Simulation summary

| Crystal | System | Theory | Remark | Removal energy (at the easiest site found, with any ligands taken from the surface) [eV] |
|---|---|---|---|---|
| H-capped Si(100)-(2×1) dimer surface, one H per dimer atom, after Br substitution of 6.8 H per square nanometre | removal of one surface atom as SiBr2(g), surface area of 1.18 nm² per cell | RPBE//r²SCAN+rVV10 | not checked against measurements; an upper bound | 3.72 |